r2SCAN gives Th3Au4 in R-3, no. 148 a C11 of 137 GPa, a C12 of 102 GPa, a C13 of 94.5 GPa, a C33 of 123 GPa, a C44 of 26.3 GPa and a C14 of 2.2 GPa.
r2SCAN predicts that Mn3B2 in P4/mbm, no. 127 (remark: metallic, and in good metals electrons carry most of the heat) has a κe at room temperature (Wiedemann–Franz, PBEsol) of 17 W/(m·K), a B/G ratio of 1.43, a vl of 8.27 km s⁻¹, a S-wave velocity VS of 4.97 km s⁻¹, an average sound velocity of 5.50 km s⁻¹, a Debye temperature θD of 792 K and a minimal lattice thermal conductivity (k_min) of 2.4 W/(m·K).
r2SCAN+U+rVV10 shifted to the HSE06 gap predicts that Cs3CuMn2Cl9 in C2/m, no. 12 has a n (λ = 589 nm, E at 15° to c) of 1.86, a real part of the refractive index at 589 nm with the electric field 12° off the a axis of 2.27 and a nb(589 nm) of 3.36.
r2SCAN+rVV10 predicts that C13H10BrN3 in P2_1, no. 4 has a formation energy per atom of 0.04 eV per atom.
r2SCAN gives BaCa3(CO3)4 in R32, no. 155 an in-plane (ab) electron effective mass of 1.4 m₀ and a c-axis electron effective mass of 2.7 m₀.
r2SCAN+rVV10 gives Y6SnTe3Se2 in C2/m an average interband contribution to Im(ε) in the 800–2500 nm range of 11.
r2SCAN+U gives Rb2UBr5F in Cm, no. 8 a conduction-band density-of-states effective mass of 8.2 m₀, an effective conduction band density of states (300 K) of 5.8e+20 cm^-3, an energy offset of the next same-spin conduction band of 0.01 eV, a spin splitting between the conduction band edges of 0.86 eV, an effective mass of a hole (m*h) of 10 m₀ and a m*_DOS,h of 4.6 m₀.
r2SCAN predicts that Sc6Ge5 in Ibam, no. 72 has a maximum ρλ over the transport axes of 44.0 ×10⁻¹⁶ Ω m².
r2SCAN predicts that CuNi3Se8 in C2/m, no. 12 has a width of the energy range where the principal components of Re ε differ in sign of 0.00 eV and an average interband contribution to Im(ε) in the 800–2500 nm range of 40.
r2SCAN gives Ba2Ir3CuSb4 in P-4m2, no. 115 a width of the energy range where the principal components of Re ε differ in sign of 0.00 eV and an average interband contribution to Im(ε) in the 800–2500 nm range of 30.
r2SCAN+rVV10 gives C18H48Ge5 in R3, no. 146 an in-plane (ab) electron effective mass of 0.76 m₀ and a c-axis electron effective mass of 1.4 m₀.
r2SCAN gives ZrMn6Ge6 in P6/mmm, no. 191 a Vzz(Zr) of -1.38 ×10²¹ V/m², an electric field gradient asymmetry η at the zirconium nucleus of 0.00, a Zr quadrupolar coupling magnitude of 5.86 MHz, a highest nuclear quadrupole resonance frequency of zirconium of 1.76 MHz, a Vzz(Mn) of -4.78 ×10²¹ V/m² and an electric field gradient asymmetry η at the manganese nucleus of 0.38.
r2SCAN predicts that Ti5MnSb2 in I4/mcm has a maximum ρλ over the transport axes of 31.3 ×10⁻¹⁶ Ω m² and a spin polarisation of the current of -42 %.
r2SCAN gives Cs2HgO2 in I4/mmm, no. 139 a band gap Eg neglecting spin-orbit coupling (r2SCAN) of 2.53 eV.
r2SCAN predicts that La2MgAu4Si3 in P-4m2 has an avg. Bader vol. (La) of 21.8 Å^3, an avg. Bader vol. (Mg) of 6.0 Å^3, an avg. Bader vol. (Au) of 25.7 Å^3 and an avg. Bader vol. (Si) of 16.7 Å^3.
r2SCAN predicts that Li2HgGeO4 in I-42m, no. 121 has an E above hull of 20 meV/atom, a cohesive energy of the solid of 4.04 eV per atom, a mass per unit volume of 6.20 g/cm³ and a heat of formation with spin-orbit effects included of -1.679 eV per atom.